Calculated properties

* Fe5Al4Si (P4/mmm): DFT (PBEsol) theoretical band gap 0.00 eV